Computed values

We ran PBEsol on the neutral In vacancy (VIn) in ScInAl2O6 [R3, #146] (40-atom cell) and found that its net spin moment of the cell is 2.999 μB and its largest spin moment on one atom is 0.406 μB. We ran r2SCAN on C substituting for N in Li2PNO2 [Cmc21] (12.5% C) and found that its net spin moment of the cell is 1 μB and its largest spin moment on one atom is 0.370 μB.